Computed values

formula  symmetry  experimental value  method  result
trigonal Rb3NiNp2O9  P-3m1, no. 164  -  r²SCAN+U  Fermi-level density of states g(EF) in the presence of SOC 0.74 per eV per atom
orthorhombic CrTiO3(OH)  Pmc2_1, no. 26  -  r²SCAN+U  calculated smallest direct gap 2.28 eV
trigonal Na2CeF6  P321, no. 150  -  r²SCAN  electron effective mass along the c axis 24 m₀
tetragonal TiRh5Zn2  I4/mmm, no. 139  -  r²SCAN  imaginary part of the interband dielectric function at 0.5 eV 72; imaginary part of the interband dielectric function at 0.75 eV 69; imaginary part of the interband dielectric function at 1 eV 57; imaginary part of the interband dielectric function at 1.25 eV 59; imaginary part of the interband dielectric function at 1.5 eV 45; imaginary part of the interband dielectric function at 2 eV 39
orthorhombic MgIr2Ga3  Cmmm, no. 65  -  r²SCAN  400–700 nm absorption cross section per volume of a sphere in water in the small-particle limit 31 μm²/μm³; 700–1350 nm absorption cross section per volume of a sphere in water in the small-particle limit 9.0 μm²/μm³
2H-BaMnO3  P6_3/mmc, no. 194  -  r²SCAN + SOC  MCA constant -0.32 MJ/m³; magneto-crystalline anisotropy energy E_MCA -0.14 meV per magnetic atom
rhombohedral Ba2Pt6SiP  R-3m, no. 166  -  r²SCAN  CIE L* 75; colour parameter a* 0.00; CIELAB b* 1; metric chroma C*ab 1
monoclinic La2CoCrO6  P2_1/c, no. 14  -  r²SCAN+U  elastic stiffness C11 326 GPa; elastic stiffness C12 130 GPa; elastic stiffness C13 131 GPa; elastic stiffness C22 294 GPa; elastic stiffness C23 85.4 GPa; elastic stiffness C33 313 GPa
orthorhombic SnO2  Pnma, no. 62  SnO2 (rutile, P42/mnm): electron mass = 0.24 m_e  r²SCAN  effective mass of electrons 0.28 m₀
trigonal Hg3HfTe2F6  P-3m1, no. 164  -  r²SCAN + SOC  r2SCAN band gap with spin-orbit coupling 2.74 eV
triclinic C13H12Cl2N4OPb  P-1, no. 2  -  r²SCAN+rVV10 shifted to the HSE06 gap  n (λ = 589 nm, E at 42° to b) 1.69; refractive index n at 20° from [100] (λ = 589 nm) 2.00; index of refraction at 589 nm for light polarized 36° from the c-axis 2.23
tetragonal Y3Rh2Pt  P4/mmm, no. 123  -  r²SCAN  4d orbital population per Y atom (occupied states) 2.0; normalized first moment of the occupied Y 4d projected density of states about EF -2.73 eV; 4d orbital population per Rh atom (occupied states) 8.4; normalized first moment of the occupied Rh 4d projected density of states about EF -2.46 eV; 5d orbital population per Pt atom (occupied states) 9.0; normalized first moment of the occupied Pt 5d projected density of states about EF -3.68 eV
tetragonal La2RhAu3Ga4  P-4m2, no. 115  -  r²SCAN  5d orbital population per Au atom (occupied states) 9.5; normalized first moment of the occupied Au 5d projected density of states about EF -5.36 eV; 4s orbital population per Ga atom (occupied states) 1.2; normalized first moment of the occupied Ga 4s projected density of states about EF -6.66 eV; 4p orbital population per Ga atom (occupied states) 2.2; normalized first moment of the occupied Ga 4p projected density of states about EF -3.06 eV
orthorhombic YMgAg  Pnma, no. 62  -  r²SCAN  ωp 3.29 eV; RMS Fermi velocity 3.92 ×10⁵ m/s; λ × ρ0 19.3 ×10⁻¹⁶ Ω m²; smallest intraband plasma frequency 2.41 eV; largest principal value of ωp 3.94 eV; product of bulk resistivity and mean free path (ρ0λ) along the optimal axis 14.3 ×10⁻¹⁶ Ω m²
CaFeC  P4/nmm  -  HSE06  calculated energy band gap 0.00 eV
Ruddlesden-Popper Sr3Cr2O7  -  -  HSE06  calculated energy band gap 2.25 eV